* monoclinic BiSbTe₃ [P2₁/m], -0.5% biaxial strain parallel to (001): MACE-MPA-0+D3(BJ) (machine-learned potential) strain-induced change in total energy 0.273 meV/atom, ⟨σ_∥⟩ (tension positive) -0.270 GPa
* orthorhombic Fe₇Pd [Cmmm], -1% uniaxial strain parallel to [100]: EAM (force field) strain-induced change in total energy 0.438 meV/atom, stress along the uniaxial loading direction (positive for tension) -1.157 GPa
* ZB indium monoarsenide, (110)-plane biaxial strain: +2.25%, cell clamped out of plane: PBEsol+D3(BJ)-ATM strain-induced change in total energy 11.72 meV/atom, ⟨σ_∥⟩ (tension positive) 2.892 GPa
* tetragonal In₂PSb [P-4m2], shear strain of +2.4% between the [100] and [001] directions: LDA strain-induced change in total energy 1.727 meV/atom, shear component of the stress tensor 0.795 GPa
* perite PbBiO₂Cl, shear strain of +6.75% between the [010] and [001] directions: BLYP strain-induced change in total energy 1.649 meV/atom, shear component of the stress tensor 0.386 GPa
* W2MoSi6 [C222], +2.4% biaxial strain in the (100) plane: PET-OMAD-S (machine-learned potential) strain-induced change in total energy 21.01 meV/atom, ⟨σ_∥⟩ (tension positive) 9.977 GPa
* monoclinic Ga₅AlN₆ [Cm], (001)-plane biaxial strain: +1.6%, cell clamped out of plane: PBEsol strain-induced change in total energy 7.573 meV/atom, ⟨σ_∥⟩ (tension positive) 6.728 GPa
* CdHgSe2 [R3m], -2% biaxial strain in the (0001) plane: LDA strain-induced change in total energy 5.838 meV/atom, ⟨σ_∥⟩ (tension positive) -1.655 GPa
* orthorhombic FeNiB [Ima2], -1.2% uniaxial strain parallel to [010]: PET-OMat-S (machine-learned potential) strain-induced change in total energy 1.105 meV/atom, stress along the uniaxial loading direction (positive for tension) -3.387 GPa
* wurtzite mercury(II) sulfide [P6₃mc], -1.2% uniaxial strain parallel to [11-20]: Stillinger-Weber (force field) strain-induced change in total energy 0.775 meV/atom, stress along the uniaxial loading direction (positive for tension) -0.821 GPa
* monoclinic HfPtSe₄ [P2/m], -2.4% biaxial strain parallel to (100): PBE+D3(BJ) strain-induced change in total energy 9.251 meV/atom, ⟨σ_∥⟩ (tension positive) -2.704 GPa
* rhombohedral Cu₃TaTe₃Se [R3m], +1.2% biaxial strain parallel to (10-10): PBEsol strain-induced change in total energy 1.015 meV/atom
* orthorhombic MoAg [Cmmm], -1.6% biaxial strain parallel to (100): PBE (remark: doubtful) strain-induced change in total energy 1.422 meV/atom
* tetragonal Ga₂NAs [P-4m2], shear strain of +1.12% between the [100] and [001] directions: LDA strain-induced change in total energy 0.445 meV/atom, shear component of the stress tensor 0.781 GPa
* tetragonal Mn₂ReCSn [P4/mmm], (001)-plane biaxial strain: +1%, cell clamped out of plane: MACE-MPA-0 (machine-learned potential) strain-induced change in total energy 2.098 meV/atom, ⟨σ_∥⟩ (tension positive) 2.542 GPa
* rhombohedral Li₂HfMoO₆ [R3], -0.8% biaxial strain parallel to (0001): revPBE strain-induced change in total energy 1.238 meV/atom, ⟨σ_∥⟩ (tension positive) -2.148 GPa